{"formula": "AlN(0001) with 75% of the surface Al atoms terminated by NH2 and 25% by NH3, after adsorption of 1.0 HCl/nm²", "case": "1.00 nm² surface cell", "xc": "r2SCAN+rVV10", "remark": "a rebuilt layer, which a real surface needn't reach; from a provisional projection; the polar slab has an unscreened field", "ICOHP(H-N), mean for added H bonded to 1 N [eV]": -9.12, "mean BO(H–N) by ICOBI, added H bonded to 1 N": 0.82}
{"formula": "a shorted capacitor of polar (Pca21) Hf0.5Zr0.5O2 (001) between Ti-ended TiN(111) electrodes", "case": "8 cation planes thick, ordered alloy, rock-salt TiN strained to fit the film, abrupt single-domain model, polarization counted from cubic fluorite, with 1/2 H added for each outermost cation at its top interface, polarized toward the top interface", "xc": "LDA on r2SCAN+rVV10 geometries", "remark": "not checked against measurements", "out-of-plane E-field in the film (negative if depolarizing) [MV/cm]": 2.5}